Computed values

crystal; space group; system; method; remark; result
gas-phase reaction TaH3Cp2 → TaH3Cp + Cp; -; -; RPBE//PBE0-D3(BJ); not checked against measurements; reaction enthalpy at 298 K 378.6 kJ/mol
outward hopping of H at the Al termination of RuAl(100); -; absorbed H (up to 2.15 Å deep) to adsorbed, each in its lowest-energy site, 1.4 atoms/nm²; BEEF-vdW on rescaled rev-vdW-DF2 geometries; "not checked against measurements; has an imaginary mode, so a lower structure may lie near"; overall barrier (without zero-point energy) 0.53 eV
cubic elemental rhodium (Rh); Fm-3m, No. 225; one phosphorus atom captured by a single vacancy, exposed to PH3 and H2 at 1 bar each, equilibrium vacancy population, compound formation suppressed; r2SCAN; "not checked against measurements; it has a very soft mode at the vacancy, so its vibrations are rough; beyond the dilute limit, so only a formal value"; "log10 of the solubility in P atoms per host atom (100 °C) 8.4; log10 of the solubility in P atoms per host atom (400 °C) 6.0; log10 of the solubility in P atoms per host atom (800 °C) 5.1"
an isolated pair of neutral Mn and Se atoms; -; lowest electronic state found, relative to the separate atoms; scalar-relativistic PBE0; not checked against measurements; "interaction energy (1.2 Å apart) 42.57 eV; interaction energy (1.3 Å apart) 26.52 eV; interaction energy (1.4 Å apart) 16.03 eV; interaction energy (1.5 Å apart) 9.052 eV; interaction energy (1.6 Å apart) 4.413 eV; interaction energy (1.8 Å apart) -0.573 eV"
gaseous Mo(NtBu)(NMe2)2; -; name: (tert-butylimido)bis(dimethylamido)molybdenum; ωB97M-V//ωB97X-D3(BJ); "not checked against measurements; a ground state's spin is unsure"; "vertical ionization energy 5.71 eV; adiabatic ionization energy 5.68 eV; adiabatic electron affinity 0.64 eV"
amorphous Al2O3 with 7.2 OH per nm²; -; "reaction C3H7Cl2Si* + H2 → C3H8Cl2Si + H* at a full inhibitor layer of trichloro(propyl)silane (bound by Si(nPr)Cl3 + H* → SiC3H7Cl2* + HCl; 2.7 per nm²), 1.11 nm² cell"; ωB97M-V//r2SCAN+rVV10; "r2SCAN+rVV10 missed its lab check on layers' densities and losses; one patch of a glass that a learned potential made; other bonds change too; the slab has a lower form"; "reaction energy (from the separated reactants to the adsorbed products) 1.22 eV; reaction energy (from the separated reactants to the separated products) 2.25 eV; desorption energy of the gaseous product 1.03 eV"
hexagonal zirconium (Zr); P6_3/mmc, No. 194; copper interstitial migration; optB86b-vdW on r2SCAN geometries; "the same calculation in r2SCAN missed its lab check; a lower path may be missing"; energy of the highest saddle above the substitutional guest 1.39 eV
gaseous CuF(NH2); -; name: amidofluorocopper; ωB97M-V//ωB97X-D3(BJ); "not checked against measurements; the double hybrid and the other functionals disagree"; "vertical electron affinity 2.20 eV; adiabatic electron affinity 2.37 eV; anion vertical detachment energy 2.81 eV"
zinc monoxide (ZnO); -; N_O–H_i center, charge +1, spin 1/2, about Cs symmetry, nucleus: O with 4 Zn at 1.89 to 2.00 Å, 3.21 Å from the atom with the most spin; DD-PBE0 on HSE06 geometries; -; "isotropic ¹⁷O hyperfine coupling a -5.72 MHz; axial ¹⁷O hyperfine coupling b (A∥ = a + 2b) -7.80 MHz; quadrupole coupling eQVzz/h of ¹⁷O -0.77 MHz; net spin on the atom (in its Voronoi cell) 0.043 electrons"
gaseous Rh(PMe3); -; name: (trimethylphosphine)rhodium; PBE0-D3(BJ)//ωB97X-D3(BJ); "not checked against measurements; more diffuse functions might bind the anion more; the ion is at best metastable"; "adiabatic electron affinity 0.22 eV; anion vertical detachment energy 0.32 eV"
the gas-phase reaction TeCl(OSiMe3) → TeCl + OSiMe3; -; -; a collision-limit estimate on CCSD(T)//PBE0-D3(BJ); "not checked against measurements; spin-orbit coupling is treated only roughly"; "log10 of an upper bound on the high-pressure rate constant in s⁻¹ (200 °C) -12.9; log10 of an upper bound on the high-pressure rate constant in s⁻¹ (300 °C) -7.5; log10 of an upper bound on the high-pressure rate constant in s⁻¹ (400 °C) -3.6"
COS adsorbed on the amorphous HfO2 surface carrying 6.7 OH per square nanometre; -; molecularly adsorbed at 0.84 per nm²; r2SCAN+rVV10; one small patch, and a learned potential made the glass; "shortest nonbonded distance from adsorbate S to surface Hf 3.51 Å; largest change in S-C bond length on adsorption 0.004 Å; largest change in C-O bond length on adsorption 0.000 Å"